Computed values

Te in 2 µm thick Si doped to 8 × 10¹⁵ cm⁻³
functional: VASP (PBE, one k-point)
VBM-referenced energy of the first level: 0.506 eV
depth of the last defect level below the CBM: 0.382 eV
common logarithm of the dark current: -17.1 A/cm²